[r²SCAN+U] orthorhombic ordered Rb0.5Na0.5CuF3 (No. 47): mean Bader charge (Rb) = 0.90 e, mean Bader charge (Na) = 0.93 e, mean Bader charge (Cu) = 1.45 e, mean Bader charge (F) = -0.79 e
[r²SCAN+U] tetragonal NaLiUF6 (No. 102): mean Bader charge (Na) = 0.90 e, mean Bader charge (Li) = 0.93 e, mean Bader charge (U) = 2.85 e, mean Bader charge (F) = -0.78 e
[DFT-r2SCAN] monoclinic CuH4P2O6 (No. 14): mean Bader charge (Cu) = 1.31 e, mean Bader charge (H) = 0.06 e, mean Bader charge (P) = 3.67 e, mean Bader charge (O) = -1.48 e
[r²SCAN+rVV10] Ac4NiRhBr2 (P2/m): mean Bader charge (Ac) = 1.44 e, mean Bader charge (Ni) = -1.89 e, mean Bader charge (Rh) = -2.12 e, mean Bader charge (Br) = -0.89 e
[DFT-r2SCAN] monoclinic La3Zn8Ga3 (No. 12): mean Bader charge (La) = 1.40 e, mean Bader charge (Zn) = -0.31 e, mean Bader charge (Ga) = -0.58 e
[r²SCAN+U+rVV10] Ga2TiF6 (P-3m1): mean Bader charge (Ga) = 0.88 e, mean Bader charge (Ti) = 2.59 e, mean Bader charge (F) = -0.72 e
[r²SCAN+rVV10] tetragonal NdAuSb2 (No. 129): mean Bader charge (Nd) = 1.53 e, mean Bader charge (Au) = -0.57 e, mean Bader charge (Sb) = -0.48 e
[DFT-r2SCAN] trigonal LaCu2InO4 (No. 164): mean Bader charge (La) = 2.09 e, mean Bader charge (Cu) = 0.56 e, mean Bader charge (In) = 1.91 e, mean Bader charge (O) = -1.28 e